{"compound": "Ag16Al8BiGa7Se32", "space_group": "I-4", "system": "wavelength: 800, thickness: 1000, diameter: 30, bias: 2, gap: own, bands: semilocal", "method": "AMSET (on r2SCAN's bands)", "μe in the photodiode [cm² V⁻¹ s⁻¹]": 229.1, "mobility μp of holes in the photodiode material [cm² V⁻¹ s⁻¹]": 8.8}